DFT results

ωB97M-V//r2SCAN+rVV10 gives 3-hexyne adsorbed on Si(100)-(2×1), with one OH and one H on each dimer, and every OH on the same side of the row (intact molecule, surface coverage 0.85 nm^-2) (remark: not checked against measurements; at best metastable, as a reacted form is lower in r2SCAN+rVV10) an adsorption energy (negative if bound) of -0.62 eV.
HSE06-D3//r2SCAN+rVV10 predicts that atomic H on the unpassivated (001) facet of m-HfO2 (adsorbate surface density 0.95 × 10¹⁸ m⁻²) (remark: not checked against measurements; the surface is metastable, as it has a lower form) has an adsorption energy (negative if bound) of -1.60 eV and an adsorption energy (against half a free H2 molecule) of 0.66 eV.
optB88-vdW//rev-vdW-DF2 predicts that HCHO on Ir(111) with 1.9 preadsorbed MeCp ligands per nm² (1.61 nm² of surface per periodic cell) (remark: the same calculation in rev-vdW-DF2 missed its lab check on clean surfaces) has an adsorption energy (negative if bound) of -0.99 eV.
HSE06-D3//r2SCAN+rVV10 gives 1,3-dimethylimidazol-2-ylidene adsorbed on amorphous SiO2 with 4.1 F per nm² (intact molecule, surface coverage 0.69 nm^-2) (remark: not checked against measurements; one small patch, and a learned potential made the glass; the surface is metastable, as it has a lower form) an adsorption energy (negative if bound) of -1.60 eV.
HSE06-D3//r2SCAN+rVV10 predicts that SiH2I2/α-Al2O3(0001) (clean surface) (intact molecule, surface coverage 0.73 nm^-2) (remark: not checked against measurements; at best metastable, as a reacted form is lower in r2SCAN+rVV10) has an adsorption energy (negative if bound) of -1.67 eV.
RPBE//rev-vdW-DF2 predicts that SiH4 adsorbed on Mo(110) precovered with 7.1 F per nm² (1.12 nm² cell) (remark: the same calculation in rev-vdW-DF2 missed its lab check on clean surfaces; the layer rearranges into a higher form than its reference, and a lower one may exist; an adsorbed state may be short-lived; it may split as it lands) has an adsorption energy (negative if bound) of -0.78 eV and a change in adsorption energy from the clean surface (positive if weaker) of 1.04 eV.
RPBE-D3//r2SCAN+rVV10 predicts that AlMe3 adsorbed on bare 4H-SiC(11-20) (intact molecule, surface coverage 0.93 nm^-2) (remark: the same calculation in r2SCAN+rVV10 missed its lab check; counts from the monomer, though the vapour can be largely dimers) has an adsorption energy (negative if bound) of -2.84 eV.
rev-vdW-DF2 predicts that Cr(CO)6 adsorbate on a clean TiSi2(001) substrate (C54 phase) (intact molecule, surface coverage 0.64 nm^-2) (remark: not checked against measurements; the thin slab distorts; the surface is metastable, as it has a lower form) has an adsorption energy (negative if bound) of -2.67 eV.
RPBE//rev-vdW-DF2 gives Hacac adsorbed on Ru(10-11) (Hacac: acetylacetone (enol)) (remark: the same calculation in rev-vdW-DF2 missed its lab check) an adsorption energy (negative if bound) of -0.17 eV and a formation energy (against CH4(g), H2O(g) and H2(g)) of 5.95 eV.
RPBE//rev-vdW-DF2 predicts that Rh(CH2CHCH2)(CO)2 on Rh(111) (remark: the same calculation in rev-vdW-DF2 missed its lab check) has an adsorption energy (negative if bound) of -1.63 eV and a formation energy (against Rh(s), CH4(g), H2O(g) and H2(g)) of 6.09 eV.
r2SCAN+rVV10 predicts that SOCl2 on the hydroxylated (001) facet of anatase-phase TiO2 carrying 4.7 terminal OH groups per nm² (intact molecule, surface coverage 0.78 nm^-2) (remark: not checked against measurements; the real surface's reconstruction is left out) has an adsorption energy (negative if bound) of -0.57 eV.
RPBE//rev-vdW-DF2 predicts that HN(CH3)2 adsorbed on Ni-terminated δ-Ni2Si(100) (axes b < a < c) (remark: the same calculation in rev-vdW-DF2 missed its lab check) has an adsorption energy (negative if bound) of -0.76 eV and a formation energy (against CH4(g), NH3(g) and H2(g)) of 1.43 eV.